- Fe5Si [P-62m], +1% biaxial strain in the (0001) plane, other dimensions held: PBEsol mean in-plane stress, positive in tension 6.548 GPa
- V4AuAlGe2 [P-6m2]: PBEsol formation energy -0.02 eV per atom
- VRb2FrTe4 [#121]: r2SCAN mean electron effective mass 1.05 electron masses
- HgCdBeTe3 [#156]: HSE06 formation energy -0.36 eV per atom
- Ta4SeS11 [#6], +2% biaxial strain in the (010) plane: r2SCAN density of states within about 0.4 eV of the Fermi level 0.177 states/eV per atom
- In3HfRh8 [P3m1]: BLYP formation energy -0.20 eV per atom
- MnScSi [#62]: MVS net magnetic moment 0.00 μB per atom
- MgZnGa2Al2O8 [Imm2], -1% biaxial strain in the (001) plane: r2SCAN (remark: doubtful) hole mass (harmonic mean over directions) 1.939 m_e
- Ba4NiAu [C2/m]: MACE-MPA-0 (machine-learned potential) lowest optical phonon at the zone centre (negative if imaginary) 34.91 cm⁻¹
- SnIn2Cu3 [#38]: SevenNet-0 (machine-learned potential) (remark: without LO-TO splitting) highest zone-center phonon frequency 172 cm⁻¹
- VCs2I5Br [#107]: LDA density of states within about 0.2 eV of the Fermi level 0.870 states/eV per atom, spin polarisation near the Fermi level 91.44 %, largest spin moment on one atom 1.227 μB
- Co2RuTiSi5 [#156]: r²SCAN-L density of states within about 0.2 eV of the Fermi level 0.293 states/eV per atom
- Co5Pt [#189]: PBEsol+DMFT calculated band gap 0.00 eV
- BiPt4Hf4Sb3 [#42]: r²SCAN+D3(BJ) density of states within about 0.4 eV of the Fermi level 0.537 states/eV per atom
- LaAlO3 (LAO) [#221], on the lattice of LaTiO3: r2SCAN (remark: without LO-TO splitting) highest zone-center phonon frequency 538 cm⁻¹
- Cs2PdCdBr6 [I4/mmm]: LAK formation energy -1.46 eV per atom
- CoNbO3 [R-3]: WC (remark: not the ground state) largest spin moment on one atom 1.980 μB
- Co3IrGe4 [C2/m]: r2SCAN elastic Debye temperature 401.4 K
- GaSeS [#1]: r2SCAN (remark: doubtful) mean electronic relative permittivity 6.452, long-wavelength refractive index (mean over directions) 2.540
- TiCdN2 [#156]: HSE06 calculated band gap 1.69 eV
- Cr3HfC2N2 [#12]: PET-OMat-S (machine-learned potential) (remark: without LO-TO splitting) highest zone-center phonon frequency 671 cm⁻¹
- Ga8CoY2 [#123]: MACE-MPA-0 (machine-learned potential) volume 18.3 Å³ per atom
- PAt3 [#148], +0.75% biaxial strain in the (0001) plane: PET-MAD-S 1.6+D3(BJ) (machine-learned potential) (remark: doubtful: it relaxed to a cell whose proportions differ from the given one's by over 8%) volume 42.8 Å³ per atom
- CSe2 (carbon diselenide) [#62]: HSE06+D3 mean electron effective mass 1.33 electron masses